Computed values

Ba6ZrTe3Se5 (space group Fmm2) by hybrid DFT (HSE06) → computed lowest direct bandgap 2.315 eV, hole conductivity effective mass (directional harmonic mean) 0.581 m₀